Calculated properties

Formula, Space group, System, Method, Result
Y3ZnGa2, P-3m1, "neutral yttrium-site vacancy (next to 5 Ga and 3 Zn), cell size N_atoms = 36", HSE, density of states N(E) averaged over approximately EF ± 0.4 eV 0.480 states/eV per atom
gupeiite (Fe3Si), -, "iron-site arsenic (next to 4 Fe and 4 Si), 1 in every 24 substituted", HSE, density of states N(E) averaged over approximately EF ± 0.4 eV 0.278 states/eV per atom; spin polarisation near the Fermi level -19.50 %; total spin moment ms of the cell 59.37 μ_B; largest single-site spin moment (m_max) 3.083 μ_B
Sc2Pt4AlSi3, P-4m2, -, GGA-PBEsol, density of states N(E) averaged over approximately EF ± 0.4 eV 0.517 states/eV per atom
HfTaGe, I4/mmm, "hafnium-site zirconium, with 25% zirconium", HSEsol, density of states N(E) averaged over approximately EF ± 0.4 eV 0.357 states/eV per atom
TiTe2, P6_3mc, "tellurium-site arsenic (site 1 of 2), 1 in every 16 substituted", optPBE-vdW, density of states N(E) averaged over approximately EF ± 0.4 eV 0.489 states/eV per atom
TiTaGe, I4/mmm, "neutral titanium-site vacancy, cell size N_atoms = 30", r2SCAN+SOC, density of states N(E) averaged over approximately EF ± 0.4 eV 0.659 states/eV per atom
ZrTiPd14, P4/mmm, "neutral palladium-site vacancy (site 3 of 5), cell size N_atoms = 32", r2SCAN+SOC, density of states N(E) averaged over approximately EF ± 0.4 eV 0.891 states/eV per atom
Y3Pt8Cu, P1, "neutral O interstitial, 36-atom cell", HSE03, density of states N(E) averaged over approximately EF ± 0.4 eV 0.438 states/eV per atom
W2IrCo, P4/mmm, -, r²SCAN, density of states N(E) averaged over approximately EF ± 0.4 eV 0.521 states/eV per atom
Ti3Ir, Immm, "neutral Ti vacancy (site 1 of 2), 36-atom cell", GGA-PBEsol, density of states N(E) averaged over approximately EF ± 0.4 eV 1.079 states/eV per atom
Zr5Co2Ga, I4/mcm, "gallium-site lead, 1 in every 4 substituted", r2SCAN+SOC, density of states N(E) averaged over approximately EF ± 0.4 eV 1.036 states/eV per atom
Ca2Pt3NiSi4, P-4m2, "neutral platinum-site vacancy (4-fold site), cell size N_atoms = 30", AM05, density of states N(E) averaged over approximately EF ± 0.4 eV 0.468 states/eV per atom